rhombohedral BiFeO3 in R3c, Li substituting for Bi, 1 in 8
functional: HSE06
substitutional energy: 1.51 eV

Ag2ClF2 in Fddd, (001) surface, 7.1 Å film
functional: r2SCAN
work function Φ: 6.58 eV

RaAgPoF in #129, (100) surface, d_slab = 9.4 Å
functional: N12
CBM depth below vacuum: 2.65 eV

YRh2Bi2 in Pmmn
functional: HSE06
remark: doubtful: it includes the strain energy of another functional's geometry
heat of formation: -0.68 eV per atom

Nb2Ge in #140
functional: PBEsol
average DOS within approximately ±0.4 eV of the Fermi level: 0.712 states/eV per atom

ScFe6Ge6 in #191, (10-11) surface, d_slab = 7.5 Å
functional: r2SCAN
remark: not the ground state
average DOS within approximately ±0.2 eV of the Fermi level: 0.526 states/eV per atom
spin polarization P close to the Fermi level: -8.79 %
highest spin magnetic moment among all atomic sites: 2.837 Bohr magnetons

CdZn2Te3 in #36
functional: bond-order (force field)
bulk modulus B: 50 GPa

NaHgF3 in #161, (11-20) surface, d_slab = 8.8 Å
functional: HSE06
theoretical minimum direct energy gap: 3.973 eV

Cd5ZnS5Te in #156, V_Cd[0] (site 5 of 5), 36-atom host supercell
functional: r2SCAN+D4
remark: doubtful
total magnetic moment per cell: 0.125 Bohr magnetons
highest spin magnetic moment among all atomic sites: 0.026 Bohr magnetons

Mn2Ge in P63/mmc, (10-10) surface, 10.7 Å film
functional: HSE06
average DOS within approximately ±0.2 eV of the Fermi level: 0.347 states/eV per atom
spin polarization P close to the Fermi level: -19.78 %
highest spin magnetic moment among all atomic sites: 4.136 Bohr magnetons

Si2N2O in Cmc21, V substituting for Si, 1 in 16
functional: HSE06
remark: doubtful: it includes the strain energy of another functional's geometry
substitutional energy: 1.42 eV

NiAg3In6 in #156, V_In[0] (next to 2 Ag, 6 In and 3 Ni), vs. pure elements, 30 atoms/cell
functional: r2SCAN
remark: doubtful
E_form: -0.05 eV

V4MnAl in P4/mmm, (110) surface, 6.3 Å film
functional: r2SCAN
remark: doubtful
work function Φ: 4.66 eV

ordered KTa0.75Nb0.25O3 in #229, V_O[0] (next to 1 Nb and 1 Ta), 40-atom host supercell
functional: r2SCAN
remark: doubtful: the moment doesn't fit the electron count, so bands are partly filled on this k-mesh
total magnetic moment per cell: 1.32 Bohr magnetons
highest spin magnetic moment among all atomic sites: 0.161 Bohr magnetons

magnesium sesquicarbide in #12, P_C (5-fold site), 1 in every 24 substituted
functional: HSE06
remark: doubtful
theoretical max. energy gap near EF: 0.976 eV

Ba2CN2Br2 in #12, (010) surface, d_slab = 6.9 Å
functional: HSEsol
CBM depth below vacuum: 1.37 eV

MoFe2Al in #225, (110) surface, d_slab = 6.1 Å
functional: PBEsol
remark: not the ground state
nearest-neighbor distance averaged over all atoms: 2.436 angstrom
slab thickness d between the centres of the outermost atoms: 4.448 angstrom
smallest interatomic separation: 2.394 angstrom

ordered Sn0.125Si0.375Ge0.5C in #42
functional: r2SCAN+D3(BJ)-ATM
remark: doubtful: it includes the strain energy of another functional's geometry
heat of formation: 0.14 eV per atom

Mn7FePd6Ni2 in #5
functional: PBEsol
remark: not the ground state
average volume per atom: 13.6 Å3/atom

W2C in P-31m
functional: r2SCAN
average DOS within approximately ±0.4 eV of the Fermi level: 0.530 states/eV per atom

MoCoSi in #216
functional: LDA
average DOS within approximately ±0.2 eV of the Fermi level: 1.589 states/eV per atom
average electron speed at the Fermi level: 1.795 10⁵ m/s
highest spin magnetic moment among all atomic sites: 0.000 Bohr magnetons

phenacite-type germanium nitride
functional: DD-r2SCANH
theoretical max. energy gap near EF: 4.280 eV
theoretical occupied-unoccupied gap: 4.280 eV

ordered AlP0.4As0.6 in #5, (100) surface, d_slab = 17.7 Å
functional: BEEF-vdW
theoretical band gap: 0.58 eV

SrCaNiZn in #160
functional: MS0
theoretical band gap: 0.00 eV